Computed values

PBEsol ΔSCF on r²SCAN+rVV10 geometries run on α-cristobalite SiO2(101) with 4.9 single silanols per nm², surface O atom (bonded to H and Si, and to Hf of the adsorbate; donating an H bond to O; level with the adsorbate-free surface's top heavy atom) beside the adsorbed product of the step O-HfBr3* + H2S → O-HfBr2(SH)* + HBr (earlier: HfBr4 binds at O-H and loses Br as HBr), coverage 0.61 per nm² (remark: its lab check passed, but had no case like this; the product may have lower forms) finished: O 1s BE (vs. E_vac of the adsorbate-free surface, one-point calibration to experiment) = 539.31 eV, O 1s binding energy shift relative to the substrate peak = 1.37 eV